r2SCAN+rVV10 gives NiIn₂GeO₆ (No. 146) a max. atomic spin moment ms of 1.679 Bohr magnetons.

r2SCAN+D3(BJ)-ATM gives the TiVO₄ (100) surface (No. 51) (3.8 Å thin film) (remark: doubtful: the result may have an error that comes from the set-up or the analysis) a max. atomic spin moment ms of 0.841 Bohr magnetons.